At the r2SCAN+rVV10 level, a neutral chlorine-site vacancy (V_Cl) in monoclinic Mn2SCl2 (C2/m, no. 12) (pure-element reservoirs, 30-atom supercell) shows a ΔE_f of 4.54 eV.
According to DFT-r2SCAN, a neutral S vacancy (site 6 of 7) in Nb2Sn2S7Se (P3m1) (36-atom cell, from the pure elements) (remark: doubtful: it includes the strain energy of another functional's geometry) has a ΔE_f of 2.20 eV.
At the PET-MAD-S 1.6 (machine-learned potential) level, a neutral niobium-site vacancy (V_Nb) (next to 8 Nb) in cubic TiNb3 (Fm-3m, no. 225) (32-atom host supercell, Ti-rich regime) shows a ΔE_f of 2.25 eV.
At the WC level, a neutral oxygen-site vacancy (V_O) (site 4 of 9) in YAM (Y4Al2O9) (pure-element reservoirs, 60-atom supercell) (remark: doubtful: it includes the strain energy of another functional's geometry) shows a ΔE_f of 6.08 eV.
According to DFT-HSE06, a neutral copper-site vacancy (V_Cu) in tetragonal Ti4Rh5Cu (P4/mmm, no. 123) (pure-element reservoirs, 40-atom supercell) (remark: doubtful: it includes the strain energy of another functional's geometry) has a ΔE_f of 1.15 eV.
According to DFT-HSE06, a neutral niobium-on-molybdenum antisite (Nb_Mo) (site 1 of 4) in cubic NbMo15 (Pm-3m, no. 221) (32-atom host supercell, Nb-rich regime) (remark: doubtful: it includes the strain energy of another functional's geometry) has a ΔE_f of -0.55 eV.
At the DFT-r2SCAN level, a neutral copper interstitial defect (Cu_i) in monoclinic In2MnZr2S6 (C2/m, no. 12) (pure-element reservoirs, 33-atom supercell) (remark: not the ground state) shows a ΔE_f of 1.05 eV.
At the DFT (LDA) level, a neutral antimony-on-magnesium antisite (Sb_Mg) (site 2 of 2) in rhombohedral Mg2ScSbO6 (R3, no. 146) (pure-element reservoirs, 40-atom supercell) (remark: doubtful: it includes the strain energy of another functional's geometry) shows a ΔE_f of 6.40 eV.
At the r2SCAN+D3(BJ)-ATM level, a neutral magnesium-site vacancy (V_Mg) in orthorhombic MgRuO4 (Pnc2, no. 30) (pure-element reservoirs, 24-atom supercell) (remark: doubtful: the cell isn't fully relaxed) shows a ΔE_f of 6.90 eV.
At the DFT-HSE06 level, neutral interstitial barium (Ba_i) in monoclinic Li4Ba3Bi4 (C2/m, no. 12) (pure-element reservoirs, 33-atom supercell) (remark: doubtful: it includes the strain energy of another functional's geometry) shows a ΔE_f of 0.71 eV.
At the DFT-PBEsol level, a neutral nickel-on-arsenic antisite (Ni_As) in orthorhombic Rb2NiAs2 (Cmcm, no. 63) (pure-element reservoirs, 30-atom supercell) shows a ΔE_f of 3.29 eV.
According to SevenNet-0 (machine-learned potential), a neutral phosphorus-site vacancy (V_P) in tetragonal BaGeP2 (I-42d, no. 122) (pure-element reservoirs, 32-atom supercell) has a ΔE_f of 0.50 eV.